Compound  Functional  d(Ti-H) to the leaving ligand in the reactant [Å]  Total Wiberg-Mayer bond index to the leaving ligand  Relaxed bond force constant k_relaxed for the bond that dissociates [N/m]  QTAIM charge of the leaving ligand in the reactant [e]  non-ZPE-corrected dissociation energy to fragments in their unrelaxed geometries [kJ mol⁻¹]
gas-phase reaction TiH(NMe2)3 → Ti(NMe2)3 + H  PBE0-D3(BJ)  1.736  0.77  151  -0.55  304